{"compound": "orthorhombic TaNbAsP", "space_group": "Imm2", "system": "under uniaxial strain of -3% in the [100] direction", "method": "PET-MAD-S 1.6 (machine-learned potential)", "volume [Å³/atom]": 16}
{"compound": "cubic CsCaHfNbO6", "space_group": "F-43m", "method": "DFT (LDA)", "formation energy [eV/atom]": -3.2}
{"compound": "tetragonal TiCd", "space_group": "P4/nmm", "system": "lattice parameters set to TiAg values", "method": "WC", "density of states within about 0.2 eV of the Fermi level [states/eV per atom]": 0.784}
{"compound": "orthorhombic Mn2FeCo", "space_group": "Immm", "method": "DFT-PBEsol", "remark": "doubtful", "density of states within about 0.2 eV of the Fermi level [states/eV per atom]": 1.362, "mean Fermi velocity [10⁵ m/s]": 2.288}
{"compound": "MnP-type PtGe", "space_group": "Pnma", "method": "WC", "density of states within about 0.2 eV of the Fermi level [states/eV per atom]": 0.245}
{"compound": "hexagonal TaGeC2", "space_group": "P63mc", "method": "DFT-PBE", "density of states within about 0.4 eV of the Fermi level [states/eV per atom]": 0.298}
{"compound": "tetragonal W2CuAl5", "space_group": "P4/mmm", "system": "(110) biaxial strain, ε = +1.6%", "method": "DFT-PBE", "lattice constant a [Å]": 3.803, "lattice constant c [Å]": 8.382, "density [g/cm³]": 7.755, "mean distance to the nearest neighbour [Å]": 2.661, "shortest distance from W to its first shell of neighbours [Å]": 2.661, "longest distance from W to its first shell of neighbours [Å]": 2.900}
{"compound": "orthorhombic FeNi3", "space_group": "Pmmm", "system": "lattice parameters set to PdNi3 values", "method": "DFT-PBE", "density of states within about 0.2 eV of the Fermi level [states/eV per atom]": 1.199, "mean Fermi velocity [10⁵ m/s]": 2.290, "spin polarisation near the Fermi level [%]": -71.62, "largest spin moment on one atom [μB]": 2.878, "Drude plasma energy (mean over directions) [eV]": 5.465, "resistivity times mean free path, ρλ (mean over directions) [10⁻¹⁶ Ω m²]": 7.622, "experiment": "unstrained FeNi3 (phase not stated): ordered moment = 2.97 μB (for Fe, ordered alloy, order about 0.9 assumed, neutron diffraction)"}
{"compound": "tetragonal CoRh4Al5", "space_group": "P4/m", "system": "P = 20 GPa", "method": "DFT-PBEsol", "change in volume [%]": -7.703}
{"compound": "hexagonal TaMoCo4", "space_group": "P-6m2", "method": "MACE-MPA-0 (machine-learned potential)", "formation energy [eV/atom]": -0.1}
{"compound": "Sc2InGaS6", "space_group": "R3", "method": "DFT-PBE", "density [g/cm³]": 3.677, "mean distance to the nearest neighbour [Å]": 2.517, "lattice constant a [Å]": 6.466, "lattice constant c [Å]": 17.47, "mean distance from the S site to its 4 nearest neighbours [Å]": 2.588}
{"compound": "cubic NaBi2", "space_group": "Fd-3m", "method": "DFT (LDA)", "remark": "doubtful", "density of states within about 0.2 eV of the Fermi level [states/eV per atom]": 0.612}